Simulation summary

Q: What does r²SCAN+rVV10 give for a free-standing ZrO2 slab (parent phase: polar orthorhombic Pca21, orientation: (111), cation layers: 5) (polar axis c, with 1 × (O²⁻ added on the positive face and O²⁻ taken off on the negative face) per 46 Å² cell) (remark: not checked against measurements)?
A: The mean bond length of O bound to 2 cations (at the polarization's positive face) is 2.00 Å, the mean Bader charge of O bound to 2 cations (at the polarization's positive face) is -1.30 e, the mean bond length of O bound to 3 cations (at the polarization's positive face) is 2.19 Å, the mean Bader charge of O bound to 3 cations (at the polarization's positive face) is -1.36 e, the mean bond length of O bound to 4 cations (at the polarization's positive face) is 2.18 Å and the mean Bader charge of O bound to 4 cations (at the polarization's positive face) is -1.35 e.

Q: What does r²SCAN+rVV10 give for an m-Hf0.5Zr0.5O2 (100) slab in vacuum (P21/c, 6 cation layers) (hafnium planes alternating with zirconium planes, each surface carrying 1 NH in place of 1 O per 27 Å² cell) (remark: not checked against measurements)?
A: The mean bond length of O bound to 2 cations (at the surface) is 1.99 Å, the mean Bader charge of O bound to 2 cations (at the surface) is -1.24 e, the mean bond length of O bound to 4 cations (at the surface) is 2.23 Å, the mean Bader charge of O bound to 4 cations (at the surface) is -1.38 e, the mean bond length of OH bound to 2 cations (at the surface) is 2.15 Å and the mean Bader charge of OH bound to 2 cations (at the surface) is -0.69 e.